DFT results

formula & space group & theory & θ$_{D}$^el [K] \\
\hline
B3N2As & I-4m2 & PBEsol & 1133 \\
indium aluminum phosphide In$_{2}$AlP$_{3}$ & P3m1 & PBEsol & 342.3 \\